{"formula": "slab model of the tetragonal ZrO₂ (100) surface (P42/nmc, free-standing, 8 cation layers)", "case": "indices referred to a 3.6 × 3.6 × 5.2 Å cell, in-plane lattice parameters optimized, as-cut areas used, clean surfaces", "xc": "r2SCAN+rVV10", "remark": "not checked against measurements; the film left that phase as it relaxed, and what it became depends on the search", "spacing between cation layers 1 and 2 (counted from the surface, mean of both faces) [Å]": 1.095, "spacing between cation layers 2 and 3 (counted from the surface, mean of both faces) [Å]": 2.611, "spacing between cation layers 3 and 4 (counted from the surface, mean of both faces) [Å]": 1.226, "spacing between cation layers 4 and 5 (counted from the surface, mean of both faces) [Å]": 2.536}
{"formula": "(111)-cut slab of cubic HfO₂ (P-43m) with 5 cationic layers and vacuum on both sides", "case": "at -6% biaxial strain, bare, held to its symmetry", "xc": "r2SCAN+rVV10", "remark": "not checked against measurements; keeps its phase only while its symmetry is held", "spacing between cation layers 1 and 2 (counted from the polarization's positive face) [Å]": 3.162, "spacing between cation layers 2 and 3 (counted from the polarization's positive face) [Å]": 3.247, "spacing between cation layers 3 and 4 (counted from the polarization's positive face) [Å]": 3.242, "spacing between cation layers 4 and 5 (counted from the polarization's positive face) [Å]": 3.238}